Computed values

When Cu4AgPt2 (R3m) is calculated with DFT-PBEsol, the calculated band gap is 0.00 eV.
We ran MS1 on CoZn2Y2 (Immm) (at 15 GPa) and found that its calculated band gap is 0.00 eV.